Mg5ZnO6 (R32), substitutional H on the O site (H_O) (site 1 of 3), substitution level 1/24 by r2SCAN+rVV10 => theoretical largest energy gap near the Fermi level 3.478 eV, theoretical occupied-unoccupied gap 0.000 eV